optB88-vdW//rev-vdW-DF2 predicts that the reaction Ru(CH2CHCH2)2(cod)* → Ru(CH2CHCH2)(CH2CHCH)(cod)* + H* on Ru(0001) precovered with 7.5 NH per nm² (1.59 nm² cell, cod: 1,5-cyclooctadiene) (remark: the same calculation in rev-vdW-DF2 missed its lab check on clean surfaces' barriers; the layer has a lower arrangement that the search missed; any barrier to entering the layer is left out) has an apparent activation energy relative to the gas-phase reactant of -0.61 eV.

r2SCAN+rVV10//rev-vdW-DF2 gives the reaction MoO2Br2* → MoO2Br* + Br* on Mo(321) precovered with 6.3 Br per nm² (1.11 nm² cell) (remark: the same calculation in rev-vdW-DF2 missed its lab check on clean surfaces' barriers; the saddle has no imaginary mode on a rigid slab; the layer rearranges into a higher form than its reference, and a lower one may exist) an apparent activation energy relative to the gas-phase reactant of -3.71 eV.